Calculated properties

formula, space group, system, functional, remark, result, experiment
Cs2KAlH6, "Fm-3m, cubic", -, DFT (r2SCAN), -, m_e* 0.39 m_0, -
Ba2HfPtO6, "Fm-3m, cubic", -, r2SCAN+D3(BJ)-ATM, -, "ε_∞ (isotropic average) 5.402; n_avg (long-wavelength limit, mean over directions) 2.324; birefringence n_∥ − n_⊥ relative to the optic axis 0.000", -
HfNbNiSi3, "Amm2, orthorhombic", -, vdW-DF3-opt2, -, DOS near E_F (about ±0.2 eV) 0.496 states/eV per atom, -
ordered YSc0.5In0.5N2, "Pmm2, orthorhombic", -, DFT (PBEsol), without LO-TO splitting, highest-frequency Γ mode without LO–TO splitting 557 cm-1, -
Ca2MgY3Te3Se3, "Cm, monoclinic", -, hybrid DFT (HSE06), -, atomic volume 26.6 Å³/atom, -
HgI3, "C2, monoclinic", -, DD-r2SCANH, -, calculated minimum direct band gap 2.998 eV, -
zinc-blende ZnS, F-43m, +1.6% biaxial strain in the (110) plane, vdW-DF3-opt1, -, strain energy E_s 4.383 meV/atom; direction-averaged in-plane stress σ_ip (positive for tension) 2.258 GPa, -
La3NiAl5, "P-62m, hexagonal", -, DFT (r2SCAN), -, ΔH_f -0.46 eV atom⁻¹, -
NiZnGaAl, "F-43m, cubic", -, PBEsol+DMFT, -, largest lasting magnetic moment of any d shell in the paramagnetic regime 0.035 μ_B; largest instantaneous d-shell magnetic moment 0.951 μ_B; mass enhancement m*/m 1.091, -
AgSn4, "I4/mmm, tetragonal", -, hybrid DFT (HSE06), doubtful, DOS near E_F (about ±0.2 eV) 0.392 states/eV per atom, -
CaCuSb, P63/mmc, on the lattice of CaCuAs, DFT (r2SCAN), -, DOS near E_F (about ±0.2 eV) 0.197 states/eV per atom, -
cubic zirconium(IV) oxide, "Fm-3m, cubic", -, HSE06+BSE, -, n_BSE(589 nm) 2.437, refractive index 2.17 (cubic)
Ba2ZrMnO6, Fm-3m, -, DD-PBE0, not the ground state, calculated energy band gap 2.97 eV, -
CuCdZnO3, "P-3m1, trigonal", -, PBEsol+DMFT, -, largest lasting magnetic moment of any d shell in the paramagnetic regime 0.932 μ_B; largest instantaneous d-shell magnetic moment 0.968 μ_B, -
W2NbSi6, "Fmmm, orthorhombic", -, rMS-RPBEl, doubtful: it includes the strain energy of another functional's geometry, ΔH_f -0.37 eV atom⁻¹, -
LiSe5S3, P1, -, rVV10, -, calculated density 3.772 g/cm^3; average distance from each atom to its closest neighbor 2.163 Å; unit cell dimension a 5.383 Å; lattice parameter b 6.669 Å; cell length c 6.767 Å; mean nearest-neighbour distance of Se 2.148 Å, -